Computed values

[r2SCAN+rVV10] Tl3Pu2VSe6 (C2/m): average volume per atom = 27.5 Å³ per atom
[r2SCAN] Pr2Ru3Ge5 (Ibam): optical dielectric constant (real part, 633 nm) = 8.7, imaginary part of the dielectric constant at a wavelength of 633 nm = 18
[r2SCAN] PtU2S4 (Fdd2): site-projected magnetic moment of Pt = -0.06 μB, site-projected magnetic moment of U = 1.93 μB
[r2SCAN+rVV10] KTlZnCl4 (P2_1/m): main component Vzz of the EFG tensor at K = -1.54 ×10²¹ V/m², ηQ(K) = 0.30, K NQCC (absolute value) = 2.25 MHz, highest K NQR frequency = 1.14 MHz, main component Vzz of the EFG tensor at Tl = -3.67 ×10²¹ V/m², ηQ(Tl) = 0.09
[r2SCAN] Rb2CaNpO6 (Fm-3m): magnetization = 0.072 T, spin polarization ratio at the Fermi level = -100 %
[r2SCAN+U] Ca2CrO4 (Pna2_1): shortest Cr–O distance = 1.74 Å, shortest Ca–O distance = 2.32 Å
[r2SCAN] Ir9In5B4 (P-62m): Im ε_inter at ħω = 0.5 eV = 62, Im ε_inter at ħω = 0.75 eV = 34, Im ε_inter at ħω = 1 eV = 27, Im ε_inter at ħω = 1.25 eV = 24, Im ε_inter at ħω = 1.5 eV = 21, Im ε_inter at ħω = 2 eV = 19
[r2SCAN] Li2NiAl8 (P4/mmm): N(EF) = 0.27 per eV per atom
[r2SCAN+rVV10] RbCeTe2 (R-3m): ∂Eg/∂p = -13.1 meV/GPa, theoretical volume deformation potential of the band gap aV = 0.37 eV, theoretical volume deformation potential of the minimum direct band gap = 0.37 eV, volume scaling exponent of the magnetic moment = 0.10, K = 28.6 GPa
[r2SCAN] V5Ru6Zn (Immm): mean Bader atomic volume of vanadium = 9.2 Å3, mean Bader atomic volume of ruthenium = 17.2 Å3, mean Bader atomic volume of zinc = 10.7 Å3
[r2SCAN] Cr3Pd12Ag (P4/mmm): Cr 3d orbital occupancy per atom = 4.8, occupied Cr 3d band center relative to the Fermi level = -1.85 eV, Pd 4d orbital occupancy per atom = 9.3, occupied Pd 4d band center relative to the Fermi level = -2.68 eV, Ag 4d orbital occupancy per atom = 9.8, occupied Ag 4d band center relative to the Fermi level = -4.28 eV
[r2SCAN] TiTaFe2 (P4/mmm) (remark: metallic, and in good metals electrons carry most of the heat): B/G = 1.82, longitudinal acoustic velocity = 5.28 km/s, transverse sound velocity = 2.98 km/s, average elastic wave velocity vm = 3.31 km/s, θD = 411 K, minimum phonon thermal conductivity = 1.1 W/(m·K)